DFT results

H-passivated Si(111) with a single H on every outermost Si atom, reaction Si-H* + SiH2(NEt2)2 → Si-SiH2(NEt2)* + HNEt2 (ligand exchange on a hydrogen-ended surface), cell area 1.15 nm² by r2SCAN+rVV10 => zero-point energy correction to the activation barrier from the adsorbed state 0.11 eV, zero-point energy correction to the transition-state energy relative to the separated reactants 0.12 eV, ZPE correction to the pre-reaction adsorption energy 0.01 eV, zero-point energy correction to the reaction energy (separated reactants to separated products) 0.07 eV